Calculated properties

Q: What does PET-OMat-S (machine-learned potential) give for tetragonal Ir₂TiCuAl₂ (P4mm, no. 99)?
A: The elastic constant C44 is 108.9 GPa, the Poisson's ratio (Hill average) is 0.293, the longitudinal speed of sound in a polycrystal is 5.005 km/s, the transverse speed of sound in a polycrystal is 2.707 km/s and the elastic Debye temperature is 369.8 K.

Q: What does MACE-MPA-0 (machine-learned potential) give for tetragonal Pd₇Al (I4/mmm, no. 139) ((001) in-plane biaxial strain of +0.8%)?
A: The volume is 15.2 Å³ per atom.

Task: estimate the HSE06+D3 result for hexagonal FeN₃O₃Br (P6₃mc, no. 186).
Answer: volume 18.4 Å³ per atom

Q: What does vdW-DF3-opt1 give for cubic H₈P₂ClF (F4̄3m, no. 216)?
A: The energy of formation is -0.37 eV per atom.

Task: estimate the RPA@r2SCAN result for tetragonal InGa₂ (I4/mmm, no. 139).
Answer: energy of formation 0.10 eV per atom

Task: estimate the rev-vdW-DF2 result for trigonal Ca₂PbI₆ (P3̄1m, no. 162).
Answer: calculated smallest direct gap 3.235 eV

Task: estimate the r2SCAN result for CePtSi (I41md) (at 3 GPa).
Answer: change in volume -2.236 %

Q: What does GFN1-xTB (tight binding) give for monoclinic Ge₁₀SiC (Cm, no. 8) (under an applied pressure of 2 GPa)?
A: The density of states within about 0.4 eV of the Fermi level is 0.118 states/eV per atom.

Task: estimate the PET-OMat-S (machine-learned potential) result for trigonal Hg₃Zn₃S₄Te₂ (P3m1, no. 156).
Answer: elastic constant C44 12.08 GPa, Poisson's ratio (Hill average) 0.357, longitudinal speed of sound in a polycrystal 3.256 km/s, transverse speed of sound in a polycrystal 1.534 km/s and elastic Debye temperature 172.8 K

Q: What does HSE06+D3(BJ) give for triclinic C₄H₄TlI₃N₂ (P1̄, no. 2) (remark: doubtful: it includes the strain energy of another functional's geometry)?
A: The energy of formation is -0.16 eV per atom.

Task: estimate the PET-MAD-S 1.6 (machine-learned potential) result for tetragonal Pb₃CdSe₄ (P4/mmm, no. 123) (uniaxial strain ε = -1.5% along [110]).
Answer: volume 27.8 Å³ per atom

Task: estimate the rSCAN result for monoclinic Au₂HfSSe₂ (C2/m, no. 12).
Answer: volume 23.6 Å³ per atom